compound & space group & system & theory & V/N [Å³/atom] \\
\hline
Ti$_{2}$AlGaO$_{6}$ & R3, rhombohedral & - & PBEsol & 10 \\
VTaC$_{2}$ & I4$_{1}$/amd, tetragonal & - & PET-OMat-S (machine-learned potential) & 10 \\
Nb$_{2}$Cr$_{2}$CN & P4mm, tetragonal & uniaxially strained by -1.5% along [100] & PBEsol & 11 \\
YInAlN$_{3}$ & Imm2, orthorhombic & - & r2SCAN & 12 \\
Ag$_{3}$Cu$_{3}$Sn$_{2}$ & Pm, monoclinic & uniaxially strained by +2% along [001] & PET-OMat-S (machine-learned potential) & 17 \\
Zn$_{3}$Al$_{2}$O$_{6}$ & R3m, rhombohedral & - & SevenNet-l3i5 (machine-learned potential) & 11 \\
Sc2TiNbAg4 & Pmm2 & - & PET-OMat-S (machine-learned potential) & 19 \\
Cs$_{3}$KAg$_{2}$Sb$_{2}$ & Pm, monoclinic & - & PBE & 42 \\